Calculated properties

r²SCAN predicts that ThIr3Si2 (thorium iridium silicide) [Imma] has a V/N of 16.5 Å³ per atom.

GGA-PBE gives sodium lanthanum oxide [R-3m] a V/N of 16.5 Å³ per atom.

HSE predicts that Mg3Be2Zr2N6 (magnesium beryllium zirconium nitride) [R-3m] has a calculated smallest direct band-gap energy Eg,dir of 2.90 eV.

r²SCAN+U gives Fe5O2H2F8 [Cm] a formation energy from the elements of -2.13 eV per atom.

HSE gives Sr2NbMoO6 [P-1] a formation energy from the elements of -2.74 eV per atom.

r²SCAN+U predicts that Ca2MnTiO6 (calcium manganese titanium oxide) [P21/c] has a net magnetic moment μ of 0.00 μ_B/atom.

r²SCAN+rVV10 gives VPb2O3F2 [I4mm] a formation energy from the elements of -2.25 eV per atom.

r²SCAN predicts that Sc2CoNi2Si5 [Ibam] has a bulk modulus B of 156 GPa.

r²SCAN gives Ca2PdCuAs2 (calcium palladium copper arsenide) [P-6m2] a V/N of 20.7 Å³ per atom.

HSEsol predicts that ordered Au2Te0.3S0.7 [P1] has a net magnetic moment μ of 0.00 μ_B/atom.

HSE predicts that BaSO3 [P21/m] has a V/N of 16.5 Å³ per atom.

GGA-PBE predicts that manganomanganic oxide [I41/a] has a theoretical density of 4.89 g/cc, an energy above the convex hull of competing phases of 19 meV per atom and a cohesive energy (E_coh) of 5.05 eV per atom. Experiment gives Mn3O4 (I41/amd) a cohesive energy of 3226.6 kJ/mol (298.15 K, atomisation enthalpy at 298 K). Experiment gives Mn3O4 (hausmannite, I41/amd) a density of 4.8 g/cm³.